Simulation summary

## Na8OF3 (No. 166)
DFT (PBE) results
net magnetization: 0.0 μ_B/atom

## RbNaS (No. 129)
r²SCAN+rVV10 results
ΔH_f: -1.3 eV atom⁻¹

## K3RhH4F10 (P-1)
HISS results
calculated HISS band gap: 5.79 eV
offset of the lowest direct gap above the band gap calculated with HISS: 0.00 eV

## Li2BAsO4 (No. 9), gap: HSE06, wavelength: 589, thickness: 500
r²SCAN with independent particles and HSE06's gap, at long wavelengths results
long-wavelength refractive index (IPA): 1.61
independent-particle birefringence Δn in the long-wavelength limit: 0.100